Computed values

Compound; Space group; System; Functional; Remark; e²Qq/h for ⁶³Cu [MHz]
α-Al₂O₃; No. 167; nitrogen–copper complex (N_O–Cuᵢ), charge +2, spin 1, about C1 symmetry, nucleus: Cu with 5 O at 1.93 to 2.01 Å, 1 N at 1.94 Å and 2 Al at 2.26 to 2.28 Å, part of the defect and with the most spin; PBEsol on HSE06 geometries; not checked against measurements; 39.4